DFT results

Calculations on gaseous BH2Ph (name: phenylborane) with ωB97M-V without VV10//ωB97X-D3(BJ) yield an electric dipole moment of 1.58 D.
With r2SCAN ΔSCF, we obtain for interstitial C neighboring P incorporated on the Si sublattice (C$_\text{i}$–P$_\text{Si}$) in 4H-SiC (4H polytype, charge -1, on the Si site with 4 C at 1.89 to 1.90 Å, atom: C with 1 C at 1.46 Å, 1 P at 1.62 Å and 2 Si at 1.93 to 2.08 Å, part of the defect) (remark: such values missed their lab check) a C 1s binding energy minus its site-averaged value in the defect-free lattice of -1.53 eV, an initial-state C 1s binding-energy shift with respect to the C site average in the pristine crystal of -1.35 eV and a core-hole screening component of the C 1s XPS chemical shift with respect to the mean over carbon sites in the defect-free crystal of -0.18 eV.
With transition-state theory on optB88-vdW//r2SCAN+rVV10, we obtain for GeCl4 adsorbed on bare Si(100), with buckled dimers (p(2×2)) (1.18 nm² cell) (remark: not checked against measurements; a lower, reacted state exists) an Arrhenius parameter E$_a$ of molecular desorption at 250 °C of 0.48 eV, a log10 of the rate coefficient for molecular desorption in s⁻¹ at 150 °C of 10.0, a log10 of the rate coefficient for molecular desorption in s⁻¹ at 250 °C of 11.1, a log10 of the rate coefficient for molecular desorption in s⁻¹ at 350 °C of 11.8 and a log10 of the rate coefficient for molecular desorption in s⁻¹ at 450 °C of 12.3.
With r2SCAN+rVV10, we obtain for a trimethylindium molecule adsorbed on the bare (100) surface of TiN (not dissociated, surface concentration 0.86E14 cm-2) (remark: this method missed its lab check) an adsorption energy, defined as E(adsorbate/surface) − E(surface) − E(free adsorbate) of -1.48 eV.
Calculations on CHNH2 adsorbed on Al-terminated θ-CuAl2(001) with optB88-vdW//rev-vdW-DF2 (remark: the same calculation in rev-vdW-DF2 missed its lab check) yield a formation energy E$_f$ with respect to gaseous CH$_4$, NH$_3$ and H$_2$ of 0.25 eV.
With HSE06 ΔSCF on r2SCAN+rVV10 geometries, we obtain for a C atom (in C3H9HfNO; bonded to 3 H and C) of the adsorbed product of the step (O)2Hf(NEtMe)2* + H2O → (O)2Hf(NEtMe)(OH)* + HNEtMe (earlier: Hf(NEtMe)4 binds at O-H and loses NEtMe as HNEtMe, then the grafted group loses NEtMe as HNEtMe to another O-H) on amorphous SiO$_2$ surface with OH at an areal density of 4.1 nm⁻² (areal coverage of 0.69 per square nanometer) (remark: its lab check passed, but had no case like this; one small patch, and a learned potential made the glass; the surface is metastable, as it has a lower form; the product may have lower forms) a BE(C 1s) relative to E$_{vac}$ of the surface prior to adsorption (single-line experimental calibration) of 289.99 eV.
Calculations on the etch step *Ti + *OH + HF(g) + HF(g) → *Ti-F + HF(g) + H2O(g) (HF turning OH into H2O, with a second HF as the proton's relay) on hydroxylated TiO$_2$(001) (anatase), 4.7 terminal OH nm⁻² (1.28 nm^2 surface supercell) with ωB97M-V//r2SCAN+rVV10 (remark: not checked against measurements) yield a reaction barrier with respect to the adsorbed reactant of 0.43 eV and a transition state energy with respect to the separated reactants of -0.65 eV.
With DD-PBE0 on HSE06 geometries, we obtain for C in an interstitial position (C$_\text{i}$) in monoclinic HfO$_2$ (space group P2$_1$/c) (charge +3, spin 1/2, about C1 symmetry, nucleus: O with 4 Hf at 2.10 to 2.29 Å, 2.44 Å from the atom with the most spin) (remark: this charge is never the stable one) a ¹⁷O isotropic hyperfine coupling constant of -22.2 MHz, an A$_{dip}$(¹⁷O) (A∥ = A$_{iso}$ + 2A_dip) of -6.73 MHz, an eQV_zz/h at the ¹⁷O nucleus of -1.26 MHz and a spin density integrated over the atom's Voronoi cell of 0.045 electrons.
Calculations on the N$_2$H$_3$ + H⁺ dissociation channel of isolated N$_2$H$_4$⁺ (parent molecule: hydrazine) with ωB97M-V//ωB97X-D3(BJ) (remark: not checked against measurements) yield a dissociation energy at 0 K of 9.02 eV.
Calculations on clean Si$_{0.5}$Ge$_{0.5}$(100)-p(2×2) with buckled dimers and adsorbed PH$_3$ (not dissociated, surface concentration 0.82E14 cm-2) with rev-vdW-DF2//r2SCAN+rVV10 (remark: the same calculation in r2SCAN+rVV10 missed its lab check; one random arrangement of the alloy) yield an adsorption energy, defined as E(adsorbate/surface) − E(surface) − E(free adsorbate) of -1.05 eV.
Calculations on Gd,Sc-codoped polar orthorhombic (Pca2_1) HfO$_2$ with Gd on 6.25% and Sc on 6.25% of the cation sites and compensating vacancies on 3.12% of the O sites (no applied stress, random alloy modelled by one Hf$_{28}$Gd$_2$Sc$_2$O$_{62}$ SQS, single-domain, axis convention: 1 the longest axis, 3 parallel to P on the fluorite-referenced branch) with DFT (r2SCAN) (remark: not checked against measurements) yield a second-order elastic constant C44 of 82 GPa, a second-order elastic constant C55 of 74 GPa and a second-order elastic constant C66 of 108 GPa.
Calculations on gaseous NiCl2(OH2)⁺ (doublet, cation of: aquadichloronickel) with ωB97X-D3(BJ) yield a stockholder (Hirshfeld) charge on Ni of 0.55 e, a least positive chlorine partial atomic charge (Hirshfeld) of 0.05 e, a highest Hirshfeld charge on any Cl atom of 0.06 e, a Hirshfeld charge on the aqua ligand of 0.35 e, a Hirshfeld spin density on Ni of 1.62 and a lowest integrated spin density on a single Cl atom (Hirshfeld partitioning) of -0.37.
With harmonic transition-state theory on r2SCAN+rVV10//rev-vdW-DF2, we obtain for the reaction HCl* → Cl* + H* on Si-terminated C54-TiSi2(111) precovered with 8.8 Si per nm² (cell cross-section 1.36 nm^2) (remark: the same calculation in rev-vdW-DF2 missed its lab check on clean surfaces' barriers) a decadic logarithm of the forward rate coefficient in s⁻¹ at 200 °C of 8.6, a decadic logarithm of the forward rate coefficient in s⁻¹ at 300 °C of 9.2, a decadic logarithm of the forward rate coefficient in s⁻¹ at 400 °C of 9.6, a log10(k$_{rev}$/s⁻¹) at 300 °C, per site at unit coverages of 0.3 and a log10 of the reaction probability per gas-surface collision at 300 °C of -3.0.
Calculations on gaseous AlHCl2 (name: dichlorohydridoaluminium) with ωB97X-D3(BJ) yield a harmonic frequency 1 of 6 (lowest to highest) of 163 cm-1, a harmonic frequency 2 of 6 (lowest to highest) of 464 cm-1, a harmonic frequency 3 of 6 (lowest to highest) of 493 cm-1, a harmonic frequency 4 of 6 (lowest to highest) of 594 cm-1, a harmonic frequency 5 of 6 (lowest to highest) of 670 cm-1 and a harmonic frequency 6 of 6 (lowest to highest) of 2040 cm-1.
Calculations on the reaction Si-N + NH3 → Si-NH2 + H-N of one molecule with one Si-N bond in amorphous SiBCN network in which 8% of the atoms are hydrogen (simulation cell Si$_{28}$B$_{24}$N$_{54}$C$_8$H$_{10}$) (one typical site: 1.74 Å bond, attacked Si with 4 N neighbors, leaving N with 1 B and 2 Si neighbors, angles to the bond 116° and 121°) with r2SCAN+rVV10 (remark: this method missed its lab check on reaction energies; the glass is a bond-switching model; other bonds change too; this glass's gap and easiest reactions may be those of defects; the attacked bond doesn't fully break) yield a free energy change of the reaction at 25 °C with every gaseous species at 1 bar of 2.24 eV, a free energy change of the reaction at 400 °C with every gaseous species at 1 bar of 2.90 eV and a free energy change of the reaction at 900 °C with every gaseous species at 1 bar of 3.75 eV.
Calculations on HCHO adsorbed on Al/Rh-terminated RhAl(110) with rev-vdW-DF2 (remark: this method missed its lab check) yield an energy of adsorption (negative = exothermic) of -1.23 eV and a formation energy E$_f$ with respect to gaseous CH$_4$, H$_2$O and H$_2$ of 1.10 eV.